VWMo2Si8 (I-4m2) by PET-OMAD-S (machine-learned potential) -> shear modulus (Hill average) 156.3 GPa, Young's modulus (Hill average) 371.3 GPa, elastic constant C11 414.5 GPa, elastic constant C12 60.30 GPa, elastic constant C13 94.36 GPa, elastic constant C33 461.3 GPa
Hf₃Si₃N₈ (P6̄) by PET-OMat-S (machine-learned potential) -> shear modulus (Hill average) 43.52 GPa, Young's modulus (Hill average) 119.3 GPa, elastic constant C11 208.3 GPa, elastic constant C12 145.9 GPa, elastic constant C13 90.08 GPa, elastic constant C33 311.0 GPa
ScAlN2 (P3m1) by PBEsol -> shear modulus (Hill average) 64.04 GPa, Young's modulus (Hill average) 170.2 GPa, elastic constant C11 269.9 GPa, elastic constant C12 120.2 GPa, elastic constant C13 132.0 GPa
magnesium mercury selenide (MgHgSe₂) (P4̄m2) by LDA -> shear modulus (Hill average) 14.91 GPa, Young's modulus (Hill average) 40.92 GPa, elastic constant C11 81.07 GPa, elastic constant C12 35.79 GPa, elastic constant C13 47.22 GPa